Computed values

Crystal, Symmetry, System, Method, Remark, Surface energy per unit area [J/m^2]
As1 Sc1 Te1, "Pnma, #62", "(010) face, film 7.8 angstroms in thickness", MS1, doubtful: it includes the strain energy of another functional's geometry, 0.88
Ga2 Ti1 Zr2, "P4/mbm, #127", "(101) face, film 11.6 angstroms in thickness", PBEsol, -, 2.12
As2 Ca1 Co2, "P4/nmm, #129", "(100) face, film 6.1 angstroms in thickness", PBEsol, -, 1.13
Co5NiAl6, P2/m, "(100) surface, 12.0 Å film", PBEsol, -, 2.24
Mo1 Ni1 Ti4, "P4/mmm, #123", "(110) face, film 4.4 angstroms in thickness", EAM (force field), -, 1.56
Ba2 Cu1 O8 P2, "C2/m, #12", "(001) face, film 19.8 angstroms in thickness", r²SCAN, not the ground state, 0.37
Ca1 La2 O2, "I4/mmm, #139", "(100) face, film 8.2 angstroms in thickness", SCAN+rVV10, doubtful: it includes the strain energy of another functional's geometry, 0.68
Hf2 N4 Ti1 V1, "R3̄m, #166", "(112̄0) face, film 4.6 angstroms in thickness", SevenNet-l3i5 (machine-learned potential), -, 2.53